First-principles data

Q: What does r2SCAN+rVV10 give for Mg₂In₂Te₅ (space group R3̄m, rhombohedral) (no spin)?
A: The density ρ is 5.24 g/cm^3 and the energy of cohesion is 3.06 eV per atom.

Task: estimate the HSE06 result for B₃PS₂ (space group R3m, rhombohedral).
Answer: computed Eg^dir 3.59 eV

Q: What does r2SCAN give for SrPtS2 (space group Cmcm)?
A: The average volume per atom is 23.9 A^3/atom.

Task: estimate the r2SCAN+rVV10 result for SnMoN₂ (space group Ima2, orthorhombic).
Answer: computed E_gap 0.00 eV

Q: What does r2SCAN+rVV10 give for the Cu₃ZnTe₄(001) surface (space group Cm, monoclinic)?
A: The specific surface energy is 0.52 J/m2.

Task: estimate the r2SCAN result for ZrMnFe (space group Imma).
Answer: average volume per atom 15.3 A^3/atom

Q: What does r2SCAN give for Li₆O₂(O₂) (space group C2/m, monoclinic)?
A: The average volume per atom is 8.3 A^3/atom.

Q: What does r2SCAN+rVV10 give for ScMnInBi₃ (space group P6₃mc, hexagonal)?
A: The density ρ is 8.58 g/cm^3, the formation energy ΔEcp relative to the most competing phases is 110 meV/atom, the energy of cohesion is 3.20 eV per atom and the N(EF) is 0.39 per eV per atom.